Calculated properties

- Ag2ZnSnTeS3 (space group Cm, #8): r2SCAN+rVV10 magnetization M 0.00 Bohr magnetons per atom
- YAl3(BO3)3(OH)3 (space group Cc): r2SCAN+rVV10 V/N 8.4 Å3/atom
- CaBi (space group P6_3/mmc, #194), element: Bi: r2SCAN with spin-orbit coupling principal EFG component Vzz at Bi 89.71 10²¹ V/m², ηQ(Bi) 0.00, ²⁰⁹Bi quadrupole coupling constant 915.4 MHz, highest Bi-209 NQR transition frequency 152.6 MHz
- α-Al2O3 (space group R-3c, #167): r2SCAN phonon thermal conductivity κph in the direction where it is highest, from the Boltzmann equation with r2SCAN at room temperature 38.19 W/mK, ratio of lattice thermal conductivity to coefficient of linear thermal expansion at room temperature (r2SCAN) 6.40 MW/m